Computed values

1T-HfS2 in P-3m1, No. 164, carbon incorporated on the hafnium sublattice; r2SCAN+rVV10 with HSE06 band edges (remark: a charge may not be stable); transition level above valence band (+2/0): 0.26 eV; transition level below conduction band (+2/0): 1.59 eV
an extra Ni atom in amorphous La2Si2O7, mean over cells' lowest sites; DD-PBE0 on r2SCAN geometries (remark: not checked against measurements; a learned potential made the glass); transition level above valence band (+3/+2): 1.43 eV; transition level above valence band (+2/+1): 3.69 eV; transition level above valence band (+1/-1): 5.33 eV
ordered GeSe0.75S0.25 in P-1, No. 2, tungsten interstitial, ordered phase of the alloy; r2SCAN+rVV10 with HSE06 band edges (remark: a lower state may be missing; spin-orbit coupling matters here, and is left out; less sure for a partly filled d or f shell; a charge may not be stable); transition level above valence band (+1/0): 0.62 eV; transition level below conduction band (+1/0): 0.83 eV; transition level above valence band (-2/-3): 1.30 eV; transition level below conduction band (-2/-3): 0.15 eV; transition level above valence band (-3/-4): 1.39 eV; transition level below conduction band (-3/-4): 0.07 eV
ZrO2 (zirconium oxide) in Pca21, No. 29, rhodium incorporated on the zirconium sublattice; r2SCAN with HSE06 band edges (remark: less sure for a partly filled d or f shell; an unsure finite-size correction; the host's gap may be too narrow); transition level above valence band (-3/-5): 4.62 eV; transition level below conduction band (-3/-5): 0.88 eV
ordered Hf0.5Zr0.5O2 in P-1, No. 2, cerium incorporated on the hafnium sublattice, ordered phase of the alloy; DD-RSH-CAM (remark: less sure for a partly filled d or f shell; not checked against measurements); transition level above valence band (0/-1): 4.39 eV; transition level below conduction band (0/-1): 2.14 eV
rhombohedral LaAlO3 in R-3c, No. 167, molybdenum interstitial; r2SCAN with HSE06 band edges (remark: a lower state may be missing; less sure for a partly filled d or f shell; r2SCAN misplaces the host's 4f levels; a charge may not be stable; the host's gap may be too narrow); transition level above valence band (-1/-2): 5.27 eV; transition level below conduction band (-1/-2): 0.05 eV
diamond cubic Si, selenium–chlorine complex (Se_Si–Cl_i), minimum-energy configuration at every charge state; DD-r2SCAN; transition level above valence band (+1/0): 1.00 eV; pressure coefficient of the transition level's height above the valence band (+1/0): -11 meV/GPa; pressure coefficient of the transition level's depth below the conduction band (+1/0): -6 meV/GPa
ordered AlSb0.125As0.875 in F-43m, No. 216, copper interstitial, ordered phase of the alloy; r2SCAN with HSE06 band edges + a hydrogenic model with r2SCAN's band mass (remark: a lower state may be missing; less sure for a partly filled d or f shell); transition level above valence band (+1/0): 1.62 eV; transition level below conduction band (+1/0): 0.03 eV
MgO (magnesium oxide) in Fm-3m, No. 225, osmium incorporated on the magnesium sublattice, spin state with total moment 2 μB for defect charge +2 and 1 μB for defect charge +1; r²SCAN (remark: this method missed its lab check); transition level above valence band (+2/+1): 1.82 eV; transition level below conduction band (+2/+1): 3.88 eV
ordered Mg0.5Zn0.5O in Pmc21, No. 26, silver incorporated on the zinc sublattice, ordered phase of the alloy; HSE06 (remark: less sure for a partly filled d or f shell; the host's gap may be too narrow); transition level above valence band (+1/0): 0.65 eV; transition level below conduction band (+1/0): 3.22 eV; transition level above valence band (0/-1): 1.76 eV; transition level below conduction band (0/-1): 2.11 eV
YAG (Y3Al5O12), rhodium incorporated on the yttrium sublattice; DD-RSH-CAM (remark: less sure for a partly filled d or f shell; the host's gap may be too wide); transition level above valence band (-1/-2): 6.24 eV; transition level below conduction band (-1/-2): 1.84 eV
rutile (TiO2), copper incorporated on the titanium sublattice, spin state with total moment 2 μB for defect charge -1 and 1 μB for defect charge -2; HSE06 (remark: depends on the cell's size); transition level above valence band (-1/-2): 0.89 eV; transition level below conduction band (-1/-2): 2.53 eV